{"compound": "C (carbon)", "space_group": "Fd-3m, no. 227", "system": "(Mg(C)–H(i)) defect complex, charge +1, spin 1, about C3v symmetry, nucleus: C with 4 C at 1.50 to 1.60 Å and 1 Mg at 1.99 Å, 1.53 Å from the atom with the most spin, mean of 3 alike", "method": "DFT-HSE06", "¹³C hyperfine A-tensor eigenvalue closest to zero [MHz]": -4.24, "¹³C hyperfine principal value A2 (intermediate in magnitude) [MHz]": -7.40, "principal ¹³C hyperfine coupling constant of largest magnitude [MHz]": -7.59, "core-polarization contribution to the ¹³C isotropic hyperfine coupling constant [MHz]": 0.01}
{"compound": "4H-SiC", "space_group": "P63mc", "system": "Al on Si's site next to O on C's site, 4H polytype, charge 0, spin 1/2, on the hexagonal site of C and the quasi-cubic site of Si, about C1 symmetry, nucleus: C with 4 Si at 1.85 to 1.88 Å, 1.85 Å from the atom with the most spin", "method": "DFT-HSE06", "¹³C hyperfine A-tensor eigenvalue closest to zero [MHz]": 0.14, "¹³C hyperfine principal value A2 (intermediate in magnitude) [MHz]": 0.28, "principal ¹³C hyperfine coupling constant of largest magnitude [MHz]": 11.2, "core-polarization contribution to the ¹³C isotropic hyperfine coupling constant [MHz]": -2.08}